Calculated properties

Q: What does r2SCAN meta-GGA give for VOF3 (P41)?
A: The ΔEf is -2.86 eV/atom.

Task: estimate the r2SCAN meta-GGA result for tetragonal CePd2Ge2 (I4/mmm).
Answer: ΔEf -0.84 eV/atom

Task: estimate the r2SCAN+rVV10 result for Sr2NAt (R-3m).
Answer: ΔEf -1.22 eV/atom

Q: What does r2SCAN meta-GGA give for monoclinic Bi3AlMo2O12 (C2/c)?
A: The ΔEf is -2.00 eV/atom.